DFT results

trigonal Sn3TiS7Te (space group P3m1, trigonal) | optB86b-vdW | D(E) averaged from about 0.4 eV below to about 0.4 eV above EF 0.220 states/eV per atom